With r²SCAN, we obtain for the (100) surface of Ti2CO (I41/amd) a work function Φ of 2.7 eV.